| Compound | Symmetry | System | Method | Remark | Result |
|---|---|---|---|---|---|
| Sr4SnP | P4/mmm | neutral P vacancy, 24-atom cell | r2SCAN | - | mean outward shift of the defect site's first shell of neighbours 0.106 Å; largest shift of a host atom 0.108 Å |
| YSb$_4$Te$_7$ | P$\bar{3}$m1 | neutral $\mathrm{V_{Te}}$ defect (site 1 of 4), 36-atom cell | r2SCAN+D3(BJ) | - | mean outward shift of the defect site's first shell of neighbours -0.578 Å; largest shift of a host atom 3.133 Å |
| Pt$_8$LaCa$_3$ | P3m1 | neutral $\mathrm{V_{Ca}}$ defect (next to 4 Ca and 12 Pt), 36-atom cell | r2SCAN | - | mean outward shift of the defect site's first shell of neighbours -0.065 Å; largest shift of a host atom 0.542 Å |
| TiHf$_4$S$_{10}$ | P$\bar{3}$m1 | neutral $\mathrm{V_{S}}$ defect (site 2 of 5), 45-atom cell | r2SCAN+D3(BJ) | - | mean outward shift of the defect site's first shell of neighbours 0.375 Å; largest shift of a host atom 0.394 Å |
| In$_7$As$_2$Sb$_5$ | P1 | neutral $\mathrm{As_{Sb}}$ defect (site 3 of 5), 42-atom cell | r2SCAN | - | mean outward shift of the defect site's first shell of neighbours -0.142 Å; largest shift of a host atom 0.150 Å |
| L13 CuPt$_3$ | - | neutral $\mathrm{Cu_{Pt}}$ defect (next to 2 Cu and 10 Pt), 32-atom cell | r2SCAN | - | mean outward shift of the defect site's first shell of neighbours -0.029 Å; largest shift of a host atom 0.033 Å |
| Ti2NbSn | Fm-3m | neutral Ti-on-Sn antisite, 32-atom cell | r2SCAN | - | mean outward shift of the defect site's first shell of neighbours -0.054 Å; largest shift of a host atom 0.054 Å |
| Ni$_4$TiZr$_2$Sb$_4$ | I$\bar{4}$2m | neutral $\mathrm{V_{Zr}}$ defect, 33-atom cell | r2SCAN | - | mean outward shift of the defect site's first shell of neighbours 0.006 Å; largest shift of a host atom 0.080 Å |
| PdPt$_3$Fe$_4$ | P4/mmm | neutral $\mathrm{V_{Pd}}$ defect, 32-atom cell | PBEsol | - | mean outward shift of the defect site's first shell of neighbours -0.043 Å; largest shift of a host atom 0.059 Å |
| BiTi$_4$N$_2$S | P$\bar{6}$m2 | neutral $\mathrm{Ti_{Bi}}$ defect, 32-atom cell | r2SCAN | - | mean outward shift of the defect site's first shell of neighbours -0.015 Å; largest shift of a host atom 0.066 Å |
| CuCo$_2$Ru | P4/mmm | neutral $\mathrm{V_{Ru}}$ defect, 32-atom cell | r2SCAN | - | mean outward shift of the defect site's first shell of neighbours -0.033 Å; largest shift of a host atom 0.078 Å |
| HgCd$_2$SeTe$_2$ | P3m1 | neutral $\mathrm{Hg_{Cd}}$ defect (next to 3 Se and 1 Te), 36-atom cell | r2SCAN | - | mean outward shift of the defect site's first shell of neighbours 0.022 Å; largest shift of a host atom 0.059 Å |
| ZrHfCS | P$\bar{6}$m2 | neutral $\mathrm{V_{S}}$ defect (next to 6 Zr), 32-atom cell | r2SCAN | - | mean outward shift of the defect site's first shell of neighbours 0.007 Å; largest shift of a host atom 0.026 Å |
| Cd$_8$S$_5$Te$_3$ | Cm | neutral $\mathrm{V_{Te}}$ defect (site 3 of 3), 32-atom cell | HSE06 | - | mean outward shift of the defect site's first shell of neighbours -0.314 Å; largest shift of a host atom 0.740 Å |
| Ga$_8$P$_5$Sb$_3$ | R3 | neutral $\mathrm{V_{Ga}}$ defect (next to 4 P), 32-atom cell | r2SCAN | - | mean outward shift of the defect site's first shell of neighbours 0.136 Å; largest shift of a host atom 0.299 Å |
| AlCuRu$_4$Mo$_2$ | R$\bar{3}$m | neutral $\mathrm{V_{Mo}}$ defect, 32-atom cell | r2SCAN | - | mean outward shift of the defect site's first shell of neighbours -0.016 Å; largest shift of a host atom 0.096 Å |
| Zn$_3$Pt$_4$Ta | P4/mmm | neutral $\mathrm{V_{Pt}}$ defect (next to 4 Pt, 4 Ta and 4 Zn), 32-atom cell | r2SCAN | - | mean outward shift of the defect site's first shell of neighbours -0.034 Å; largest shift of a host atom 0.065 Å |
| Al$_3$Ca$_2$Si$_4$ | P2$_1$ | neutral $\mathrm{V_{Al}}$ defect (7-fold site), 36-atom cell | r2SCAN | - | mean outward shift of the defect site's first shell of neighbours -0.004 Å; largest shift of a host atom 0.110 Å |
| GaInAs$_2$ | P$\bar{4}$m2 | neutral $\mathrm{In_{Ga}}$ defect, 32-atom cell | r2SCAN | - | mean outward shift of the defect site's first shell of neighbours 0.129 Å; largest shift of a host atom 0.139 Å |
| Rh$_7$Cr | Fm$\bar{3}$m | neutral $\mathrm{Rh_{Cr}}$ defect, 32-atom cell | PBEsol | - | mean outward shift of the defect site's first shell of neighbours 0.021 Å; largest shift of a host atom 0.021 Å |
| Zn$_5$Pd$_2$Ir | I4/mmm | neutral $\mathrm{Pd_{Ir}}$ defect, 32-atom cell | r2SCAN | - | mean outward shift of the defect site's first shell of neighbours 0.028 Å; largest shift of a host atom 0.038 Å |
| Rh$_9$Fe$_2$Mn | P4/mmm | neutral $\mathrm{V_{Fe}}$ defect, 48-atom cell | r2SCAN | not the ground state | mean outward shift of the defect site's first shell of neighbours -0.030 Å; largest shift of a host atom 0.040 Å |
| Al$_2$GaIn$_4$N$_7$ | Cm | neutral $\mathrm{Ga_{In}}$ defect (site 3 of 4), 28-atom cell | HSE06 | - | mean outward shift of the defect site's first shell of neighbours -0.149 Å; largest shift of a host atom 0.163 Å |
| VTi$_2$C | P6$_3$/mmc | neutral $\mathrm{v_{C}}$ defect, 32-atom cell | r2SCAN | - | mean outward shift of the defect site's first shell of neighbours 0.059 Å |